According to DFT-PBEsol, orthorhombic Ta4IrRhCo2 (Amm2) (fixed Zr4IrRhCo2 cell) has a density of states within about 0.2 eV of the Fermi energy of 0.977 states/eV per atom, a spin polarisation in the vicinity of the Fermi level of -2.78 % and a highest spin moment of any atom of 1.226 Bohr magnetons.
According to SG4, tetragonal Pt5AgSi (P4/mmm) has a density of states within about 0.2 eV of the Fermi energy of 0.762 states/eV per atom, a Hill shear modulus of 72.47 GPa, a Hill-averaged Young's modulus of 197.2 GPa, an elastic constant C11 of 306.6 GPa, an elastic constant C12 of 223.0 GPa and an elastic constant C13 of 188.1 GPa.
According to DFT-PBEsol, tetragonal Sr2CaRuO6 (I4/m) ((001) biaxial strain, ε = -2.4%) has a density of states within about 0.2 eV of the Fermi energy of 0.343 states/eV per atom, a spin polarisation in the vicinity of the Fermi level of 81.15 %, a highest spin moment of any atom of 1.241 Bohr magnetons, an E(ε) − E(0) of 10.57 meV/atom and an avg. in-plane stress (+ = tension) of -5.317 GPa.
At the DFT-PBEsol level, trigonal Co3CuInSn (P3m1) shows a density of states within about 0.2 eV of the Fermi energy of 0.644 states/eV per atom.